compound, symmetry, method, optical reflectivity R at 450 nm [%], optical reflectivity R at 550 nm [%], optical reflectivity R at 633 nm [%], optical reflectivity R at 650 nm [%]
Sc3Zn2Sn, Cmmm, DFT-r2SCAN, 49, 53, 56, 56
ZrNiRu₂B, "P4/mmm, No. 123", DFT-r2SCAN, 52, 55, 51, 50
YRh₂Si₄, "Pnma, No. 62", DFT-r2SCAN, 47, 47, 46, 45
Y₂Pt₄Al₃Sn, "P4̄m2, No. 115", DFT-r2SCAN, 43, 49, 59, 61
Ca2Rh5InGe2, P4/mbm, DFT-r2SCAN, 45, 55, 58, 58
SrPdZn₂In, "Imm2, No. 44", DFT-r2SCAN, 65, 77, 80, 79
TaMo₃BeB₃, "Amm2, No. 38", DFT-r2SCAN, 47, 50, 51, 51
TiTe, "P6̄m2, No. 187", DFT-r2SCAN, 43, 42, 48, 47
LaAg₃Ga₂, "Cmmm, No. 65", DFT-r2SCAN, 53, 60, 59, 60
PrPdIn2, I4mm, DFT-r2SCAN, 53, 55, 55, 55
CaAg₁₀Zn₂, "Fmmm, No. 69", DFT-r2SCAN, 80, 85, 86, 86
ScAuSi, "P6₃mc, No. 186", DFT-r2SCAN, 55, 54, 52, 52
Hf₄Al₃, "P6/mmm, No. 191", DFT-r2SCAN, 57, 61, 63, 63
Sr₂Pd₃ZnSb₄, "P4̄m2, No. 115", DFT-r2SCAN, 40, 33, 38, 39
C11b MoSi₂, -, DFT-r2SCAN, 52, 46, 44, 44
Zr₃GeN₂, "P6₃/mmc, No. 194", DFT-r2SCAN, 60, 67, 69, 70
CoIr, I41/amd, DFT-r2SCAN, 72, 66, 64, 64
Ru₆Al₅As, "Immm, No. 71", DFT-r2SCAN, 41, 33, 25, 24
Ca₂MgAu₃Ga₄, "P4̄m2, No. 115", DFT-r2SCAN, 49, 67, 65, 65
Ca₈PdSn₂, "C2/m, No. 12", DFT-r2SCAN, 46, 48, 50, 50
MgCu4Zn8, I4/m, DFT-r2SCAN, 71, 66, 64, 64
Cr4AlSi, P4/mmm, DFT-r2SCAN, 55, 52, 50, 50
LaYMg, "I4mm, No. 107", DFT-r2SCAN, 61, 62, 59, 59
MoCrCo₂, "P4/mmm, No. 123", DFT-r2SCAN, 63, 62, 63, 63